Calculated properties

Task: estimate the r²SCAN+rVV10 result for manganese rhodium antimonide (MnRh3Sb4) (P21/m).
Answer: mean atomic volume 19.8 A^3/atom